CsRbCd2P2 (P4mm); GGA-PBEsol; volume: 27.9 Å³/atom
monoclinic Sb₂OSTe (C2/m, No. 12); BEEF-vdW; hole effective mass (harmonic mean over directions): 0.450 m₀
Zr2SeS (Imma); GFN1-xTB (tight binding) (remark: doubtful: it relaxed to a cell whose proportions differ from the given one's by over 8%); density of states N(E) averaged over approximately E_F ± 0.2 eV: 4.448 states/eV per atom
monoclinic SnZrTiS₆ (Cm, No. 8), +1.6% biaxial strain in the (001) plane; rVV10; volume: 22.9 Å³/atom
monoclinic RhCoO₄ (P2/m, No. 10); HISS; highest spin moment of any atom: 1.019 μ_B
orthorhombic Ga₃SbN₂ (Cmc2₁, No. 36); PET-OMAD-S (machine-learned potential); volume: 15.5 Å³/atom
tetragonal Co₅NiTi (P4/mmm, No. 123); EAM (force field) (remark: doubtful: it relaxed to a cell whose proportions differ from the given one's by over 8%); elastic stiffness coefficient c44: 80.99 GPa; Hill-averaged Poisson ratio: 0.350
tetragonal Zn₂GeTe₄ (I4̄2m, No. 121); GGA-PBEsol (remark: doubtful); ε_s: 14.4